Calculated properties

Calculations on the Hg0.125Mg0.875S0.5625Te0.4375/InAs heterojunction, (110) orientation, at the in-plane lattice constant of InAs with HSE06 + SOC yield a hole barrier from the first layer into the second of -0.883 eV, a calculated first layer's gap of 2.156 eV and a calculated second layer's gap of 0.300 eV.